Computed values

- pristine surface of amorphous InGaZnO4, surface Zn atom (bonded to 4 O; 1.8 Å below the adsorbate-free surface's top heavy atom) beside reacted AlMe2Cl (split into CH3AlCl (on O) and CH3 (on O)), areal coverage of 0.86 per square nanometer: PBEsol ΔSCF on r2SCAN+rVV10 geometries (remark: its lab check passed, but had no case like this; one small patch, and a learned potential made the glass; its calibration, in a metal, may not carry over; other products may be lower) Zn 2p3/2 binding energy (referenced to the vacuum level of the adsorbate-free surface, calibrated to one measured line) 1027.22 eV